Formula  Space group  Functional  Remark  Top optical phonon [cm⁻¹]
Nb$_2$CoAl  F$\bar{4}$3m  MACE-MPA-0 (machine-learned potential)  without LO-TO splitting  296